Simulation summary

PET-MAD-S 1.6 (machine-learned potential) gives CdZnSeTe (#156) (biaxially strained by -4.5% in the (0001) plane) an energy relative to the unstrained cell of 32.91 meV/atom and a mean in-plane stress, positive in tension of -4.309 GPa.
TM gives ordered PbGe0.5Sn0.5 (#166) (remark: doubtful: it includes the strain energy of another functional's geometry) a formation energy of 0.31 eV per atom.
LDA gives Mg2La2Ag2SiGe3 (#5) a volume of 20.2 Å³ per atom.
r2SCAN predicts that Ba2CuAgGe6 (#38) has a lowest optical phonon at the zone centre (negative if imaginary) of 73.75 cm⁻¹.
LDA predicts that Sc2SSe2 (#12) has a formation energy of -1.92 eV per atom.
PBEsol predicts that Mg2SiGeO6 (#146) has a hole mass (harmonic mean over directions) of 2.128 m_e, a shear modulus (Hill average) of 111.6 GPa, a Young's modulus (Hill average) of 279.8 GPa, a highest zone-centre vibration of the computed cell of 729.4 cm⁻¹, an energy of mixing from MgGeO3 and MgSiO3 in the R-3 structure of 5.590 meV/atom and a Poisson's ratio (Hill average) of 0.253.
MS-B86bl predicts that Au2GaSb (R-3m) has a volume of 20.5 Å³ per atom.
r2SCAN predicts that Mg2CdZnSe2S2 (#5) (remark: without LO-TO splitting) has a highest zone-center phonon of 342 cm⁻¹.
PBEsol predicts that ordered Mg0.75Hg0.25Se (#65) has a lowest optical phonon at the zone centre (negative if imaginary) of 18.44 cm⁻¹.
PBEsol predicts that Ba2Mg4Se5S (#5) has a hole mass (harmonic mean over directions) of 0.388 m_e, a shear modulus (Hill average) of 26.63 GPa, a Young's modulus (Hill average) of 67.80 GPa, a highest zone-centre vibration of the computed cell of 294.6 cm⁻¹, an energy of mixing from BaMg2S3 and BaMg2Se3 in the Immm structure of 0.306 meV/atom and a Poisson's ratio (Hill average) of 0.273.
HSE06 predicts that Hg2Zn4S3Se3 (#156) (uniaxial strain ∥ [0001]: +1%) has a computed smallest direct gap of 1.462 eV, an energy relative to the unstrained cell of 0.692 meV/atom and a uniaxial stress, positive in tension of 0.947 GPa.
LDA predicts that Sc2AlGaW2O12 (#147) has a computed band gap of 2.20 eV.